DFT results

trigonal Zn2RaP2 [P-3m1, trigonal] | r2SCAN | cell volume per atom 23.0 Å³ per atom
Be2Zn2STe3 [Pmm2], at 0.5 GPa | TASK | median optical excitation energy 6.486 eV